First-principles data

crystal; space group; system; method; remark; result
4H-SiC slab with SiO2-covered polar surfaces; -; "C atom (bonded to 1 C at 1.66 Å and 3 Si at 1.92 to 1.93 Å; bonded to the added C; 5.8 Å into the 4H-SiC from the interface at the C face (000-1) of 4H-SiC) at C on Si's site (charge 0; 6.4 Å into the 4H-SiC from the interface at the C face (000-1) of 4H-SiC) in a stack"; r2SCAN ΔSCF on HSE06 geometries; "atoms' shifts narrowly missed their lab check; one small model of the interface"; defect-induced shift in the C 1s binding energy of the same atom 0.66 eV
aqueous cleavage of the Sn-O bond of Sn(OH)3-OIn(OH)2(H2O) (a cluster model of an oxide of In, Ga, Zn or Sn, such as IGZO or ITO) by H3PO4; -; 3 further explicit waters, etchant at 1 mol/L, a path on which the metal first binds the new group; PBE0-D3(BJ)/SMD//B3LYP-D4; "this method missed its lab check; the change with temperature is unreliable; the metal has fewer neighbors than in many solids, so may react far more easily than its film; the metal may hold too few waters; ωB97M-V's barriers on metals are below measured ones; forms with a further bridge, which can be much lower, were left out"; "log10 of the Eyring rate constant per bond (s⁻¹) at 80 °C and 1 M etchant 3.3; log10 of the Eyring rate constant per bond (s⁻¹) at 160 °C and 1 M etchant 5.1"
B20 CoSi; -; r2SCAN structure; HSE06 + Boltzmann transport with a constant mean free path; "not checked against measurements; its Fermi surface is small, so slight doping could change this greatly"; "transverse Lorentz-force magnetoresistance Δρ/ρ (mean over three axes, B × MFP = 100 T nm) 2.5 %; transverse Lorentz-force magnetoresistance Δρ/ρ (mean over three axes, B × MFP = 1000 T nm) 110 %; longitudinal orbital magnetoresistance Δρ/ρ at Bℓ = 100 T nm, averaged over three axes 0.39 %; longitudinal orbital magnetoresistance Δρ/ρ at Bℓ = 1000 T nm, averaged over three axes 5.2 %"
freestanding ZrO2 membrane with (001) faces and 6 cation layers, derived from the polar oIII polymorph (Pca2_1); -; polar axis c, with 1 × (O replaced by NH) on each face per 27 Å² cell, faces named by its polarization as cut; PBEsol on r2SCAN+rVV10 geometries; "not checked against measurements; the film left that phase as it relaxed, and what it became depends on the search"; "area-normalized excess energy ΔE/2A (average of both faces, relative to the crystal and free NH3 and H2O at 0 K) 2.031 J m-2; E − E_ref (ref.: bulk monoclinic P21/c with isolated NH3 and H2O at 0 K) 616.3 meV per cation"
gaseous COS; -; name: carbonyl sulfide; r2SCAN-D4//ωB97X-D3(BJ); this method's mean absolute error is over its lab check's limit; ionization energy without geometry relaxation 11.24 eV
hcp Ru; P63/mmc; -; TASK; not checked against measurements; "ballistic-limit conductance per cross-sectional area, current crossing the (0001) plane 1.71 ×10¹⁵ S/m²; ballistic-limit conductance per cross-sectional area, current crossing the (10-10) plane 1.45 ×10¹⁵ S/m²; ballistic-limit conductance per cross-sectional area, current crossing the (11-20) plane 1.51 ×10¹⁵ S/m²; ballistic-limit conductance per cross-sectional area, current crossing the (10-11) plane 1.66 ×10¹⁵ S/m²; ballistic conductance per area, mean over all planes 1.66 ×10¹⁵ S/m²"
Si(100)-(2×1):H with one H on each dimer atom; -; "etch step (*Si)2Si(OH)2 + H2O(g) + NH3(g) → (*Si)Si(OH)3 + *SiH + NH3(g) (H2O breaking the Si-Si back bond, with NH3 as the proton's relay; once the site has reacted with 1 H2O), 1.18 nm² cell"; r2SCAN+rVV10; the saddle covers only part of the step; "zero-point vibrational energy correction to the barrier from the adsorbed state -0.12 eV; zero-point energy correction to the transition-state energy, relative to the separated reactants 0.07 eV"
post-reaction complex of the ligand exchange TaF5 + AlI3 → TaF4I + AlFI2 in the gas phase; -; singlet; PBE0-D3(BJ)//ωB97X-D3(BJ); not checked against measurements; H_rel (298 K, separated reactants as zero) -110.1 kJ mol⁻¹
amorphous SiO2 with 4.1 OH per nm²; -; ethanethiol adsorbed, 1.45 nm² cell; r2SCAN+rVV10; "one patch of a glass that a learned potential made; the slab has a lower form"; "change in the cell's dipole moment on adsorption (positive if its positive end points outward) -0.10 e Å; zero-point energy correction to the adsorption energy 0.03 eV; ΔS_ads (harmonic, 250 °C, 1 bar) -150 J/(mol K)"
wurtzite ZnO with Ca on 8.33% of the cation sites; -; (0001) film at -3% biaxial strain, one quasi-random Zn44Ca4O48 cell, single domain; r2SCAN+rVV10; this method missed its lab check; piezoelectric charge constant d33,f of a clamped film, perpendicular to the film plane 4.02 pm/V
dissociation step *Si(CH3)2 → *SiCH3 + *CH3 on the (111) facet of Ni; -; -; RPBE//rev-vdW-DF2; not checked against measurements; reaction energy relative to isolated adsorbed species, without coadsorbate interactions 0.11 eV
one Au atom on free-standing monolayer h-BN with a single N vacancy; -; -; rev-vdW-DF2 on r2SCAN+rVV10 geometries; not checked against measurements; "top-to-bottom penetration barrier (Eb) from the as-landed adsorbed state 3.62 eV; activation energy for passing through the sheet from below, starting from the landing site 3.62 eV"
TiN(001)/a-HfO2/TiN(001) (+5.2 O/nm²); -; "Hf atom (bonded to 7 O at 2.02 to 2.32 Å; 3.1 Å from the defect's centre; 3.1 Å into the amorphous HfO2 from the electrode's outer plane) at Al on N's site (0.7 Å outside the electrode's outer plane) in a stack"; PBEsol ΔSCF on r2SCAN geometries; "atoms' shifts narrowly missed their lab check; one small model of the interface; the stack has a lower, rebuilt form; includes a wider rearrangement of the stack; atoms move off their sites; the shift's zero is unsure by a few tenths of an eV; the frozen core made Hf's shifts 21% too large in test molecules"; "Hf 4f XPS chemical shift from the mean binding energy 3–5.5 Å from the metal electrode in defect-free amorphous HfO2 0.15 eV; initial-state binding-energy shift ΔE_init of Hf 4f w.r.t. the site average in pristine a-HfO2 at a distance of 3 to 5.5 Å from the metal 0.32 eV; final-state (screening) contribution to the Hf 4f binding-energy shift with respect to the mean peak position 3–5.5 Å from the metal in amorphous HfO2 without the defect -0.17 eV"
alpha-Al2O3; R-3c; (N_O–Si_Al) defect complex, charge 0, C1 symmetry, atom: the defect's N, with 1 Si and 3 Al as neighbours; DFT (r2SCAN); -; "ωE (stiffest axis, all other atoms clamped) 879 cm^-1; Einstein wavenumber along the intermediate principal axis (all other atoms fixed) 740 cm^-1; ν̃_E (softest axis, all other atoms fixed) 563 cm^-1"
H-terminated Ge(100)-(2×1) (one H per dimer atom); -; band of the Ge-H stretch of GeH bonded to three Ge (2 modes per cell) at the reacting site after the step Ge-H* + MoO2Cl2 → Ge-MoO2Cl* + HCl, 1.3 nm² cell; rev-vdW-DF2; the product may have lower forms; mean internuclear distance r of the bonds taking part in the stretch 1.551 angstrom
ZnEt2 adsorbed on β-Si3N4(0001) with 6.0 OH and 6.0 NH per nm²; -; coverage 0.67 per nm², intact; r2SCAN+rVV10; the surface is metastable, as it has a lower form; "Bader charge on the adsorbate (net, positive for electron loss) 0.02 e; E_vac(after adsorption) − E_vac(before adsorption) -0.34 eV"
B-substituted SiGe (F-43m, Si-site dopant fraction 6.25%, dopant concentration 1.5×10²¹ cm⁻³); -; ordered alloy, periodic array of neutral dopants, at the undoped r2SCAN lattice, no spin-orbit coupling; LAK on r2SCAN geometries; the same calculation in HSE06 missed its lab check; theoretical dopant-induced band-gap change ΔEg between host-derived band edges -0.020 eV
low-density amorphous structure of InGaZnO4 at 5.53 grams per cubic centimetre; -; "O atom (bonded to 2 In, 1 Ga and 2 Zn; to 1 In, 1 Ga and 2 Zn without the defect; 2.54 Å from the defect) at an O vacancy holding one H (charge +1; as H on metal; the missing O was bonded to 3 In and 1 Ga; nearest metals Ga at 1.9 Å, In at 2.3 Å, In at 2.4 Å, In at 2.5 Å and In at 3.0 Å)"; LAK on r2SCAN geometries; "such values missed their lab check; a learned potential made the glass"; ¹⁷O C_Q 0.76 MHz
TaC; Fm-3m; Ru migration by the vacancy mechanism, on C's site, paired with a vacancy of C; PBEsol on r2SCAN geometries; not checked against measurements; solute–vacancy binding energy (positive = attractive) 0.12 eV
Ca-Ti co-doped wurtzite GaN with 12.5% Ca and 12.5% Ti on the cation sites; -; stress-free, one quasi-random Ga36Ca6Ti6N48 cell; DFT (r2SCAN); not checked against measurements; stiffened longitudinal acoustic velocity along c 7.31 km/s
Pt; Fm-3m; one carbon atom captured by a single vacancy, C next to 5 Pt; DFT (r2SCAN); run without spin, though r2SCAN would give the crystal moments; "minimum C-Pt distance 1.99 angstrom; shortest distance from C to the ideal lattice position of a remaining Pt atom 1.86 angstrom; shortest C–V_Pt distance 2.1 angstrom"
Si-terminated CoSi2(100) (CaF2 structure) after random O deposition to an areal density of 8.0 atoms/nm² and a post-deposition anneal; -; mean of 2 samples, 113 Å² surface cell; LAK + Boltzmann transport; "the same calculation in r2SCAN missed its lab check on pure metals; the bare face reconstructs in this cell"; "diffuse scattering fraction 1 - p (0 for specular scattering) 0.753; one surface's contribution to (ρ − ρ0)d in a thick film 12.26 μΩ cm nm"
hydroxylated anatase TiO2 (001) facet with 4.7 singly coordinated OH groups per nm²; -; "C atom (in C6H18N3Ti; bonded to 3 H and N; one of 6 alike) of the adsorbed product of the step O-H* + Ti(NMe2)4 → O-Ti(NMe2)3* + HNMe2, coverage 0.78 per nm²"; HSE06 ΔSCF on r2SCAN+rVV10 geometries; "its lab check passed, but had no case like this; the real surface's full reconstruction is left out; the product may have lower forms"; C 1s core ionization energy (relative to the vacuum level of the surface with no adsorbate, calibrated using one experimental peak) 290.66 eV
surface reaction SiFI2* → SiFI* + I* on the Ni-terminated δ-Ni2Si(100) surface (axes b < a < c); -; -; rev-vdW-DF2; "this method missed its lab check; no saddle, as the path falls straight to the products"; top of the proposed energy profile, referenced to the adsorbed reactant 0.07 eV
[1-10] asymmetric tilt Σ3 (55-7)/(-1-13) GB of C (diamond structure); -; -; DFT (PBEsol); "not checked against measurements; a lower structure may exist; may depend on the cell's size"; γGB 2.438 J m-2
stack of α-In2Se3-type Ga2Se3 (fourfold side down), α-In2Se3-type Ga2Se3 (fourfold side down) and α-In2Se3-type Ga2Se3 (fourfold side up) (bottom to top) in AbBcA BaAcB AcBbA stacking; -; sites lettered from the bottom, anions in capitals; HSE06 on r2SCAN+rVV10 geometries; not checked against measurements; "fraction of the CBM probability density in layer 2 from the bottom 4 %; fraction of the CBM probability density in layer 3 from the bottom 0.00 %"
a-HfO2 with a surface OH coverage of 6.7 per nm²; -; "reaction O-H* + HfCp2Cl2 → O-Hf(C5H5)Cl2* + CpH (HfCp2Cl2 = dichlorobis(cyclopentadienyl)hafnium) at a full inhibitor layer of acetylacetone (enol) (bound by Hacac + OH* → C5H7O2* + H2O; 3.3 per nm²), less one molecule per cell,, 1.19 nm² cell"; r2SCAN+rVV10; "not checked against measurements; from a constrained structure, not a true saddle; one patch of a glass that a learned potential made"; "ΔETS (vs. separated reactants) 1.87 eV; energy barrier with respect to the adsorbed state 2.55 eV; shift of the transition-state energy by the inhibitor, inhibited less uninhibited surface, each at its best site 2.58 eV"
CH2CH on C/Rh(111) at an C precoverage of 4.0 atoms/nm²; -; 1.01 nm² cell; rev-vdW-DF2; -; "Bader charge on the adsorbate (net) -0.11 e; ΔWF on adsorption -0.43 eV; highest adsorbate normal-mode frequency (harmonic approximation) 2997 cm^-1"
gaseous CoCp(OH2); -; name: aqua(cyclopentadienyl)cobalt; ωB97X-D3(BJ); -; "Hirshfeld atomic charge of Co 0.07 e; Hirshfeld partial charge on the cyclopentadienyl (Cp) ligand -0.30 e; Hirshfeld charge on the aqua ligand 0.24 e; Hirshfeld Nα − Nβ for the Co atom 1.86; Hirshfeld spin population on the Cp ligand 0.11; Hirshfeld spin population on the aqua ligand 0.03"
chain-C6 adsorbed on Ir(111); -; chain-C6: a chain of bare carbon atoms; rev-vdW-DF2; this method missed its lab check; reaction energy of formation from gaseous CH4 and gaseous H2 10.26 eV
GeH4 adsorbed on bare TiN(111), ending in Ti; -; coverage 1.08 per nm², reacted: split into GeH (on Ti) and 3 × H (on Ti), 3 Ge-H bonds opened; rev-vdW-DF2; the same calculation in r2SCAN+rVV10 missed its lab check; energy change on reactive adsorption of the gas-phase molecule (negative if exothermic) -6.17 eV
monoclinic Ga2O3; -; Pt_Ga, octahedral Ga site, charge +1, no free-carrier scattering, 1e20 defects/cm³, averaged over directions; HSE06 (partly with r2SCAN force constants) + T-matrix and Boltzmann transport; "the same calculation in r2SCAN missed its lab check on dopants that give free carriers; the defect's scattering is probably a little low; probably a little high, from the phonon mesh"; "relative reduction in κph (300 K) 9.4 %; defect contribution to the thermal resistivity at 300 K 6.4 m K/kW"